Computed values

ClFLi2 (P4/mmm, No. 123) (ε = +3% along [100], all other strain components zero) was studied in PBE+D3(BJ), where its energy difference ΔE with respect to the unstrained lattice equals 3.163 meV atom⁻¹ and its σ_uniaxial (tensile > 0) equals 2.585 GPa.

Within rigid-ion Morse (force field), ordered Mg0.5Zn0.5O (Cm, No. 8) (ε = -3% along [100], all other strain components zero) is found to have an energy difference ΔE with respect to the unstrained lattice of 5.533 meV atom⁻¹ and a σ_uniaxial (tensile > 0) of -5.032 GPa.

rutile-type F2Mn (+1.2% (001) biaxial strain) was studied in MACE-MPA-0 (machine-learned potential) (remark: not the ground state), where its energy difference ΔE with respect to the unstrained lattice equals 1.293 meV atom⁻¹ and its direction-averaged in-plane stress σip (positive for tension) equals 1.241 GPa.

ordered Hf0.25Zr0.75O2 (P-4m2, No. 115) (biaxially strained by +1.5% in the (001) plane, cell otherwise fixed) was studied in SevenNet-0 (machine-learned potential), where its energy difference ΔE with respect to the unstrained lattice equals 8.645 meV atom⁻¹ and its direction-averaged in-plane stress σip (positive for tension) equals 7.764 GPa.

Within PET-MAD-S 1.6 (machine-learned potential), infinite-layer CaCuO2 (-4.5% (100) biaxial strain) is found to have an energy difference ΔE with respect to the unstrained lattice of 41.07 meV atom⁻¹ and a direction-averaged in-plane stress σip (positive for tension) of -14.05 GPa.

Within rev-vdW-DF2, a sheet of BO2N (+1% uniaxial strain in its plane, at right angles to a shortest lattice vector, other dimensions held) is found to have an energy difference ΔE with respect to the unstrained lattice of 0.665 meV atom⁻¹ and a uniaxial stress as force per unit width (positive for tension) of 1.303 N/m.

Within PBEsol, a two-dimensional (2D) nanosheet of BiSbSe3 (biaxially strained in plane by +4.8%) is found to have an energy difference ΔE with respect to the unstrained lattice of 33.32 meV atom⁻¹ and a mean in-plane stress (σxx + σyy)/2 (negative in compression) of 3.591 N/m.

Within PBEsol, a sheet of LuLaTe6 (+2.4% biaxial strain in its plane) is found to have an energy difference ΔE with respect to the unstrained lattice of 14.90 meV atom⁻¹ and a mean in-plane stress (σxx + σyy)/2 (negative in compression) of 4.011 N/m.

FeNiGe (P63/mmc) (+1.6% biaxial strain in the (11-20) plane) was studied in MACE-MPA-0 (machine-learned potential), where its energy difference ΔE with respect to the unstrained lattice equals 4.096 meV atom⁻¹ and its direction-averaged in-plane stress σip (positive for tension) equals 3.201 GPa.

Cd2Sb2Te5 (P-3m1, No. 164) (uniaxially strained by +0.75% along [11-20]) was studied in PET-OMat-S+D3(BJ) (machine-learned potential), where its energy difference ΔE with respect to the unstrained lattice equals 0.246 meV atom⁻¹ and its σ_uniaxial (tensile > 0) equals 0.360 GPa.

Within PBE+D3(BJ), BiSb5Te9 (Cm, No. 8) (+2.4% (001) biaxial strain) is found to have an energy difference ΔE with respect to the unstrained lattice of 7.498 meV atom⁻¹ and a direction-averaged in-plane stress σip (positive for tension) of 1.538 GPa.

φ-AgIn2 (I4/mcm) (+2.4% biaxial strain in the (100) plane) was studied in MACE-MPA-0 (machine-learned potential), where its energy difference ΔE with respect to the unstrained lattice equals 3.705 meV atom⁻¹ and its direction-averaged in-plane stress σip (positive for tension) equals 1.009 GPa.

Within PET-MAD-S 1.6 (machine-learned potential), Pb2ZrTiO6 (I4mm) (-0.8% biaxial strain in the (001) plane) is found to have an energy difference ΔE with respect to the unstrained lattice of 1.149 meV atom⁻¹ and a direction-averaged in-plane stress σip (positive for tension) of -1.633 GPa.

Within PBE, a two-dimensional (2D) nanosheet of C (uniaxial ΔL/L0 = +1% along the in-plane direction orthogonal to a shortest lattice vector) (remark: doubtful: the k-mesh, or the interpolation on it, may be too coarse) is found to have an energy difference ΔE with respect to the unstrained lattice of 2.266 meV atom⁻¹ and a uniaxial stress as force per unit width (positive for tension) of 3.078 N/m.

Within MACE-MPA-0 (machine-learned potential), Ba2CuHgO4 (P4/mmm, No. 123) (uniaxially strained by +1% along [100]) is found to have an energy difference ΔE with respect to the unstrained lattice of 0.604 meV atom⁻¹ and a σ_uniaxial (tensile > 0) of 1.016 GPa.

Within CHGNet 0.3.0+D3(BJ) (machine-learned potential), ZrI4 (P-43m) (-2% biaxial strain in the (001) plane) is found to have an energy difference ΔE with respect to the unstrained lattice of 1.325 meV atom⁻¹ and a direction-averaged in-plane stress σip (positive for tension) of -0.244 GPa.

A two-dimensional (2D) nanosheet of ordered GaTe0.5Se0.25S0.25 (uniaxial Δa/a0 = +1%, with a the shortest lattice vector) was studied in PET-OMat-S (machine-learned potential), where its energy difference ΔE with respect to the unstrained lattice equals 0.626 meV atom⁻¹ and its uniaxial stress as force per unit width (positive for tension) equals 0.596 N/m.

Within PET-MAD-S 1.6+D3(BJ) (machine-learned potential), ordered KTa0.5Nb0.5O3 (Pm, No. 6) (biaxially strained by -4.5% in the (001) plane, cell otherwise fixed) is found to have an energy difference ΔE with respect to the unstrained lattice of 72.46 meV atom⁻¹ and a direction-averaged in-plane stress σip (positive for tension) of -23.75 GPa.

Within LDA, In2Te5 (I4/m) (+2.25% uniaxial strain along [001]) is found to have an energy difference ΔE with respect to the unstrained lattice of 2.764 meV atom⁻¹ and a σ_uniaxial (tensile > 0) of 1.192 GPa.

Within EAM (force field), W4Ag3 (Fmm2) (-4.5% uniaxial strain along [001]) is found to have an energy difference ΔE with respect to the unstrained lattice of 26.75 meV atom⁻¹ and a σ_uniaxial (tensile > 0) of -11.27 GPa.

Within PBE, AuITe2 (Pmma, No. 51) (biaxially strained by -3% in the (001) plane, cell otherwise fixed) is found to have an energy difference ΔE with respect to the unstrained lattice of 15.06 meV atom⁻¹ and a direction-averaged in-plane stress σip (positive for tension) of -2.698 GPa.

Within r²SCAN, MgHgS2 (R3m) (+1.5% biaxial strain in the (0001) plane) is found to have an energy difference ΔE with respect to the unstrained lattice of 3.386 meV atom⁻¹ and a direction-averaged in-plane stress σip (positive for tension) of 1.508 GPa.

Within PET-OMAD-S+D3(BJ) (machine-learned potential), cubic S2Ti (Fd-3m, No. 227) (+1.5% (001) biaxial strain) is found to have an energy difference ΔE with respect to the unstrained lattice of 1.933 meV atom⁻¹ and a direction-averaged in-plane stress σip (positive for tension) of 1.111 GPa.

Within PET-MAD-S 1.6 (machine-learned potential), a two-dimensional (2D) nanosheet of FeSe4Ta (uniaxial Δa/a0 = +1.2%, with a the shortest lattice vector) is found to have an energy difference ΔE with respect to the unstrained lattice of 0.935 meV atom⁻¹ and a uniaxial stress as force per unit width (positive for tension) of 0.778 N/m.